First-principles data

rhombohedral ordered In0.5Ga0.5Se in R3m, two-dimensional (2D) nanosheet, 1L; r2SCAN+D4 (remark: doubtful); VBM depth below vacuum: 6.12 eV